Simulation summary

[HSE06 hybrid DFT] Si vacancy-4H complex in the near-interface region of SiO2 on strained Si0.75Ge0.25(001) matched to Si, depth in Si0.75Ge0.25 = 3.5 Å, relative to interface 1 (remark: one site in one model; a nearby site is lower; a lower state of another sort isn't counted; not checked against measurements): binding energy (positive if bound) relative to 4 free H atoms (Fermi level at the CBM of Si0.75Ge0.25) = 11.28 eV
[r2SCAN meta-GGA] C vacancy with added 4 H near the interface of nitrided SiO2 on the polar faces of 4H-SiC, 3.8 Å into 4H-SiC from interface 1, Si face (0001) of 4H-SiC against nitrided SiO2 (remark: one site in one model; not checked against measurements): binding energy (positive if bound) relative to 4 free H atoms (charge +2 before and after) = 8.02 eV, binding energy (positive if bound) relative to 4 free H atoms (charge +1 before and after) = 7.98 eV, binding energy (positive if bound) relative to 4 free H atoms (charge 0 before and after) = 9.85 eV, binding energy (positive if bound) relative to 4 free H atoms (Fermi level at the VBM of 4H-SiC) = 8.02 eV, binding energy (positive if bound) relative to 4 free H atoms (Fermi level at mid-gap of 4H-SiC) = 9.84 eV, binding energy (positive if bound) relative to 4 free H atoms (Fermi level at the CBM of 4H-SiC) = 8.85 eV